First-principles data

formula	space group	case	theory	remark	interaction energy of the pair (negative for attraction) [eV]
Ir-Cu-Al-Ga compound Ir6Cu6Al11Ga	No. 1	middle pair	r²SCAN+D3(BJ)-ATM	doubtful: the cells may differ in a second way, such as a distortion that only some of them made, so their differences needn't come from the stated change	-0.173
Mg-Ag-Zn-Ga compound Mg4Ag4Zn7Ga	No. 71	middle pair	HISS	doubtful: it includes the strain energy of another functional's geometry	0.028
Mg-Mn-Ni compound Mg4MnNi7	No. 10	far pair	DFT-LDA	doubtful: it includes the strain energy of another functional's geometry	0.004
Nb2Sn4S6Se5Cl	No. 156	far pair	MS-B86bl	doubtful: it includes the strain energy of another functional's geometry	0.420
Sr-Ag-Zn-Ga compound Sr3Ag3Zn7Ga	No. 1	close pair	HSE06 hybrid DFT	doubtful: it includes the strain energy of another functional's geometry	0.026
ordered Y2Ru3Si0.5Ge4.5	No. 1	middle pair	HSE06 hybrid DFT	doubtful: it includes the strain energy of another functional's geometry	-0.057
Ag4In2B2PSe7	P1	close pair	r²SCAN-L	doubtful: it includes the strain energy of another functional's geometry	0.017
V4O9N	P1	middle pair	r²SCAN+D3(BJ)	doubtful: the reference from which the result counts may be unsound	-3.297
Y8SbB18	C2/c	far pair	r2SCAN meta-GGA	doubtful	0.267
ordered In0.125Ga0.875As0.125P0.875	No. 25	close pair	r2SCAN meta-GGA	doubtful: the cells may differ in a second way, such as a distortion that only some of them made, so their differences needn't come from the stated change	-0.002
ordered Mg2.5Zn6.5Pt10Sn	No. 12	middle pair	GGA-PBEsol	doubtful	0.017
zirconium rhenium telluride Zr13Re2Te12	No. 1	close pair	HSE06 hybrid DFT	doubtful: it includes the strain energy of another functional's geometry	0.983
Fe3Nb3SO11	No. 1	close pair	r2SCAN meta-GGA	not the ground state; doubtful: it includes the strain energy of another functional's geometry	-1.544
CrFe8Ge3	C2	far pair	r2SCAN meta-GGA	doubtful: it includes the strain energy of another functional's geometry	0.092
Pt7SbS8	No. 1	far pair	N12	doubtful: it includes the strain energy of another functional's geometry	0.651
La8Sb2Se5S	Cm	far pair	DFT-LDA	doubtful: it includes the strain energy of another functional's geometry	0.040